formula  symmetry  system  functional  remark  result  measured
C5Cl3MnO5Sn  P2_1/c, No. 14  -2% (001) biaxial strain  HSE06  doubtful  directional harmonic mean hole mass ⟨1/mh*⟩⁻¹ 8.388 m_0  -
Mo2Au  I4/mmm, No. 139  external pressure of 5 GPa  mBEEF  -  volume 15 A^3/atom  -
UNi2Si2  P4/nmm, No. 129  -  HSE06  not the ground state; doubtful: it includes the strain energy of another functional's geometry  formation energy -0.8 eV atom⁻¹  -
La2Pt2Pd4B  I4/mmm  +2% biaxial strain in the (001) plane  PET-MAD-S 1.6 (machine-learned potential)  -  volume 18 A^3/atom  -
AlGaSe2Te  R3m, No. 160  external pressure of 8 GPa  r2SCAN+D3(BJ)  -  D(E) averaged from about 0.2 eV below to about 0.2 eV above EF 0.201 states/eV per atom  -
Zr3Te2  I4/mmm, No. 139  (001)-plane biaxial strain: +3%, cell clamped out of plane  MS-PBEl  -  D(E) averaged from about 0.2 eV below to about 0.2 eV above EF 0.506 states/eV per atom  -
MgAg2SnS4  I222, No. 23  -  MGGAC  -  electron band mass 0.39 m_0  -
calcium metaantimonate (CaSb2O6)  P4/mmm, No. 123  -  PBEsol  -  D(E) averaged from about 0.2 eV below to about 0.2 eV above EF 0.164 states/eV per atom  -
FeCo2B  Pnma, No. 62  -1.2% (010) biaxial strain  PET-OMat-S (machine-learned potential)  -  volume 9 A^3/atom  -
wurtzite gallium phosphide  -  +3% shear, axes [1-100] and [0001]  LDA  doubtful  electron band mass 0.17 m_0  GaP (F-43m): electron mass = 0.25 m_e (n-type, cyclotron mass, B along [100], pulsed-field cyclotron resonance)
ordered Hg0.75Zn0.25Te  Amm2, No. 38  -  PBEsol  -  VRH shear modulus G 15.43 GPa; Hill Young's modulus EH 41.41 GPa; polycrystalline Poisson's ratio ν (Hill average) 0.342; polycrystalline longitudinal elastic wave velocity vl 2.936 km/s; polycrystalline shear wave velocity 1.440 km/s; elastic-constant Debye temperature TD 150.4 K  -
In2Ga2PSb3  P3m1, No. 156  external pressure of 2 GPa  r2SCAN0  doubtful  calculated minimum direct band gap 0.542 eV  -